Calculated properties

| Formula | Space group | System | Method | Remark | Bond length r(N–Ti) in the defect centre [angstrom] | net spin magnetic moment [μB] |
|---|---|---|---|---|---|---|
| bixbyite diindium trioxide | Ia-3, No. 206 | complex formed by a N substitutional on O and a Ti substitutional on In, q = 0, point group C1 | r²SCAN | the structure may be metastable in r2SCAN | 1.851 | 0 |